FO₁₀RbV₄ in Cmc2₁, temperature: 300 | Boltzmann equation in PET-MAD, on a structure that the potential relaxed and DFT didn't | relative coherence contribution to the lattice thermal conductivity at 300 K (BTE, machine-learned potential): 45.00 % | proportion of heat-carrying phonon scattering due to 4-phonon interactions at 300 K (Peierls-Boltzmann equation, machine-learning force field): 12.0 % | MLIP-BTE mean free path Λ50 at 50% thermal conductivity accumulation at 300 K: 2.9 nm | a-axis lattice thermal conductivity at 300 K (BTE, machine-learned potential): 0.74 W/m·K | MLIP-based phonon thermal conductivity in the b direction at 300 K from Boltzmann transport theory: 1.43 W/m·K | κL along c at 300 K (MLIP-BTE): 1.46 W/m·K
Be₂O₄Si in I4̄2d, temperature: 300 | Boltzmann equation in PET-OMAD, on a structure that the potential relaxed and DFT didn't | relative coherence contribution to the lattice thermal conductivity at 300 K (BTE, machine-learned potential): 1.14 % | proportion of heat-carrying phonon scattering due to 4-phonon interactions at 300 K (Peierls-Boltzmann equation, machine-learning force field): 2.3 % | MLIP-BTE mean free path Λ50 at 50% thermal conductivity accumulation at 300 K: 101.7 nm | a-axis lattice thermal conductivity at 300 K (BTE, machine-learned potential): 74.49 W/m·K | MLIP-based phonon thermal conductivity in the b direction at 300 K from Boltzmann transport theory: 74.49 W/m·K | κL along c at 300 K (MLIP-BTE): 74.43 W/m·K
NiSnTi in F4̄3m, temperature: 300 | Boltzmann equation in PET-MAD, on a structure that the potential relaxed and DFT didn't | relative coherence contribution to the lattice thermal conductivity at 300 K (BTE, machine-learned potential): 0.50 % | proportion of heat-carrying phonon scattering due to 4-phonon interactions at 300 K (Peierls-Boltzmann equation, machine-learning force field): 6.1 % | MLIP-BTE mean free path Λ50 at 50% thermal conductivity accumulation at 300 K: 83.4 nm | a-axis lattice thermal conductivity at 300 K (BTE, machine-learned potential): 16.91 W/m·K | MLIP-based phonon thermal conductivity in the b direction at 300 K from Boltzmann transport theory: 16.91 W/m·K | κL along c at 300 K (MLIP-BTE): 16.91 W/m·K; vs lab value: thermal conductivity 9 W/(m K) (half-Heusler, 298 K, total, approximate), thermal conductivity 7 W/(m K) (half-Heusler, 298 K, cast, total)
Bi₄Cu₂O₉ in P4̄2₁c, temperature: 300 | Boltzmann equation in PET-MAD, on a structure that the potential relaxed and DFT didn't | relative coherence contribution to the lattice thermal conductivity at 300 K (BTE, machine-learned potential): 49.06 % | proportion of heat-carrying phonon scattering due to 4-phonon interactions at 300 K (Peierls-Boltzmann equation, machine-learning force field): 12.6 % | MLIP-BTE mean free path Λ50 at 50% thermal conductivity accumulation at 300 K: 11.0 nm | a-axis lattice thermal conductivity at 300 K (BTE, machine-learned potential): 1.21 W/m·K | MLIP-based phonon thermal conductivity in the b direction at 300 K from Boltzmann transport theory: 1.21 W/m·K | κL along c at 300 K (MLIP-BTE): 0.88 W/m·K